DFT results

Nb_4 cluster on TiN(111) with NH at 100% of the next-layer N sites, lowest in energy among the heaped or upright isomers / r²SCAN+rVV10 (remark: an idealized termination) / shortest Nb-Nb distance within the cluster: 2.63 Å / shortest distance to a surface N atom: 2.08 Å / net Bader charge on the cluster: 2.84 e / net Hirshfeld spin moment on the cluster: 1.7 μB / adhesion energy against the free cluster frozen in this shape (positive if bound): 8.70 eV